Simulation summary

formula	system	functional	remark	¹⁷O NMR quadrupolar coupling parameter C_Q [MHz]	quadrupole asymmetry parameter η
amorphous InGaZnO4 (a-InGaZnO4)	O atom (of a hydroxyl; neighbours Ga at 2.01 Å (which has 5 O), In at 2.18 Å (4 O); H at 0.986 Å; 0.99 Å from the defect) at interstitial H (charge -1; as a hydroxyl; nearest metals Zn at 2.3 Å, Ga at 2.3 Å, In at 2.6 Å, Ga at 2.7 Å and Ga at 3.2 Å)	r²SCAN	such values missed their lab check; a learned potential made the glass; it may ionize in a larger cell; metals trap two of the electrons, and in HSE06 such forms are almost never as stable as charge +1; includes a lasting rearrangement of the glass	6.40	0.45